{"compound": "ordered Ba3Si0.5Ge0.5O", "space_group": "#121", "method": "HSE", "ρ_calc [g/cm³]": 5.155, "average nearest-neighbor distance [angstrom]": 2.855, "unit cell dimension a [angstrom]": 7.567, "lattice parameter c [angstrom]": 10.76, "average nearest-neighbor distance around Ge (CN = 8) [angstrom]": 3.613, "average nearest-neighbor distance around Si (CN = 8) [angstrom]": 3.605}
{"compound": "LiSbO2", "space_group": "#129", "method": "HSE", "ρ_calc [g/cm³]": 4.915, "average nearest-neighbor distance [angstrom]": 2.019, "mean nearest-neighbor distance dNN(Sb) [angstrom]": 1.915}
{"compound": "zirconium titanium nickel germanide (ZrTi2Ni4Ge4)", "space_group": "#44", "method": "r²SCAN", "ρ_calc [g/cm³]": 7.591, "average nearest-neighbor distance [angstrom]": 2.434, "unit cell dimension a [angstrom]": 3.846, "lattice parameter b [angstrom]": 6.421, "lattice parameter c [angstrom]": 12.62, "average nearest-neighbor distance around Zr (CN = 6) [angstrom]": 2.804}
{"compound": "ordered Ca5N2Se1.5S0.5", "space_group": "#1", "method": "HSE", "ρ_calc [g/cm³]": 3.101, "average nearest-neighbor distance [angstrom]": 2.495, "unit cell dimension a [angstrom]": 7.026, "lattice parameter b [angstrom]": 7.064, "lattice parameter c [angstrom]": 8.930, "average nearest-neighbor distance around Se (CN = 7) [angstrom]": 2.974}
{"compound": "strontium lead sulfide (SrPb4S5)", "space_group": "#71", "method": "HSE", "ρ_calc [g/cm³]": 6.679, "average nearest-neighbor distance [angstrom]": 2.987, "unit cell dimension a [angstrom]": 4.230, "lattice parameter b [angstrom]": 5.976, "lattice parameter c [angstrom]": 21.18, "average nearest-neighbor distance around S (CN = 6) [angstrom]": 2.991}
{"compound": "Zr3CN", "space_group": "Imm2", "method": "r²SCAN", "ρ_calc [g/cm³]": 6.535, "average nearest-neighbor distance [angstrom]": 2.267, "average nearest-neighbor distance around N (CN = 6) [angstrom]": 2.297, "average nearest-neighbor distance around C (CN = 6) [angstrom]": 2.302}
{"compound": "Mn2Fe2Pt4Ni5 intermetallic", "space_group": "#8", "method": "r²SCAN", "ρ_calc [g/cm³]": 12.80, "average nearest-neighbor distance [angstrom]": 2.496, "unit cell dimension a [angstrom]": 13.42, "lattice parameter b [angstrom]": 3.730, "lattice parameter c [angstrom]": 9.485, "β angle of the conventional unit cell [degrees]": 134.9}
{"compound": "Nb4RuIrCo6 intermetallic", "space_group": "#10", "method": "r²SCAN", "ρ_calc [g/cm³]": 10.65, "average nearest-neighbor distance [angstrom]": 2.525, "average nearest-neighbor distance around Ir (CN = 6) [angstrom]": 2.453, "average nearest-neighbor distance around Ru (CN = 6) [angstrom]": 2.435}
{"compound": "MnNiZn4Cd2 intermetallic", "space_group": "#123", "method": "GGA-PBEsol", "ρ_calc [g/cm³]": 8.592, "average nearest-neighbor distance [angstrom]": 2.705, "unit cell dimension a [angstrom]": 5.490, "lattice parameter c [angstrom]": 3.847, "average nearest-neighbor distance around Zn (CN = 12) [angstrom]": 2.737, "average nearest-neighbor distance around Cd (CN = 12) [angstrom]": 2.737}
{"compound": "InGa2Al2BAs6", "space_group": "#8", "method": "HSE", "ρ_calc [g/cm³]": 4.830, "average nearest-neighbor distance [angstrom]": 2.346, "unit cell dimension a [angstrom]": 20.56, "lattice parameter b [angstrom]": 3.949, "lattice parameter c [angstrom]": 6.883, "β angle of the conventional unit cell [degrees]": 108.9}
{"compound": "Co5PtAl8 intermetallic", "space_group": "#10", "method": "r²SCAN", "ρ_calc [g/cm³]": 6.411, "average nearest-neighbor distance [angstrom]": 2.403, "unit cell dimension a [angstrom]": 6.865, "lattice parameter b [angstrom]": 4.040, "lattice parameter c [angstrom]": 7.007, "β angle of the conventional unit cell [degrees]": 109.9}
{"compound": "ordered Mg0.5Zn0.5Si0.5Ge0.5P2", "space_group": "#82", "method": "GGA-PBEsol", "ρ_calc [g/cm³]": 3.217, "average nearest-neighbor distance [angstrom]": 2.313, "unit cell dimension a [angstrom]": 5.528, "lattice parameter c [angstrom]": 10.62, "average nearest-neighbor distance around Si (CN = 4) [angstrom]": 2.260, "average nearest-neighbor distance around Ge (CN = 4) [angstrom]": 2.326}